DFT results

Calculations on orthorhombic KLiCa2F6 (space group Pmc2_1) with r²SCAN yield a volume per atom of 17 Å^3/atom.